crystal, symmetry, system, functional, remark, result
wurtzite GaN, P63mc, "As on N's site next to Ca on Ga's site, charge 0, spin 1/2, about C3v symmetry, nucleus: As with 3 Ga at 2.28 Å and 1 Ca at 2.63 Å, part of the defect and with the most spin", PBEsol on HSE06 geometries, the isotropic part lacks core polarization; in a test radical the isotropic part was over 25% off the all-electron value, ⁷⁵As isotropic hyperfine coupling constant a_iso 4.66 MHz; axial component T of the As-75 hyperfine tensor (A∥ = a_iso + 2T) 193 MHz
low-density amorphous structure of InGaZnO4 at 5.53 grams per cubic centimetre, -, "H atom (neighbours Ga at 1.60 Å (which has 3 O), Zn at 1.87 Å (4 O), In at 2.44 Å (4 O); nearest O at 2.63 and 2.65 Å) at an O vacancy holding one H (charge 0; as H on metal; the missing O was bonded to 1 In, 1 Ga and 1 Zn; nearest metals Ga at 1.7 Å, Zn at 2.2 Å, In at 2.3 Å, Ga at 2.8 Å and Ga at 3.3 Å)", r2SCAN, a learned potential made the glass; it may ionize in a larger cell; this form is never the stable one in HSE06, s-like net spin within the atom's PAW radius 0.005 electrons
H transfer to the surface (SiH3Cl* → SiH2Cl* + H*) on the Si-terminated (112) slab of tetragonal MoSi2 with a preadsorbed F layer of 16.9 atoms nm⁻², -, 1.24 nm² cell, rev-vdW-DF2, "this method missed its lab check on clean surfaces' barriers; the layer has a lower arrangement that the search missed; the surface itself rearranges; the layer rearranges into a higher form than its reference, and a lower one may exist; may include a further rebuilding of the surface; it binds differently on the clean surface", "TS energy shift, covered minus clean surface, gas-referenced 1.53 eV"
reaction HfCp2(NH)* → HfCp(NH)* + (Cp)* on Hf/N-terminated HfN(100), -, -, harmonic transition-state theory on r2SCAN+rVV10//rev-vdW-DF2, the same calculation in rev-vdW-DF2 missed its lab check on barriers, "log₁₀(k_−1/s⁻¹), reverse step, per site with θ = 1 for each reacting adsorbate, T = 300 °C 7.6"